Task: estimate the DFT-r2SCAN result for SnSi3 (Pmmn) (remark: without LO-TO splitting).
Answer: top zone-centre optical mode 497 cm⁻¹

Q: What does LAK give for SnAlTiPbO6 (Pm)?
A: The N(E) within ~0.4 eV of EF is 0.201 states/eV per atom.